According to ωB97M-V//ωB97X-D3(BJ), gaseous Cu(nacnac)(SMe2) (name: (dimethyl sulfide)(N,N'-dimethyl-2,4-pentanediiminato)copper) has an energy of the relaxed cation relative to the cation at the neutral geometry of -0.12 eV.
At the ωB97M-V//ωB97X-D3(BJ) level, gaseous Zr(OMe)4(NCMe) (name: (acetonitrile)tetramethoxozirconium) shows an energy of the relaxed cation relative to the cation at the neutral geometry of -1.05 eV.
According to ωB97M-V//ωB97X-D3(BJ), gaseous Hf(iPr)(NMe2)3 (name: tris(dimethylamido)(isopropyl)hafnium) has an energy of the relaxed cation relative to the cation at the neutral geometry of -0.78 eV.
At the ωB97M-V//ωB97X-D3(BJ) level, gaseous MgCp(vinyl) (name: (cyclopentadienyl)(vinyl)magnesium) shows an energy of the relaxed cation relative to the cation at the neutral geometry of -0.61 eV.
According to ωB97M-V//ωB97X-D3(BJ), gaseous S(OiPr)2 (name: diisopropoxosulfur) has an energy of the relaxed cation relative to the cation at the neutral geometry of -0.69 eV.